PBEsol+DMFT gives monoclinic NiSi in C2/m a largest persistent d-electron local moment in the paramagnet of 0.034 Bohr magnetons, a maximum equal-time d-shell moment of 0.967 Bohr magnetons and a mass enhancement m*/m of 1.118.

PBEsol+DMFT gives a Zn_Mn center in cubic Mn in Fm-3m (1 in 27) a largest persistent d-electron local moment in the paramagnet of 0.601 Bohr magnetons and a maximum equal-time d-shell moment of 2.116 Bohr magnetons.

PBEsol+DMFT gives Sc4Co2Au in R-3m a largest persistent d-electron local moment in the paramagnet of 0.082 Bohr magnetons, a maximum equal-time d-shell moment of 1.409 Bohr magnetons and a mass enhancement m*/m of 1.086.

PBEsol+DMFT predicts that a Zn_Ag center in hexagonal Ag2V3S6Te in P-62m (1 in 6) has a largest persistent d-electron local moment in the paramagnet of 0.264 Bohr magnetons and a maximum equal-time d-shell moment of 1.824 Bohr magnetons.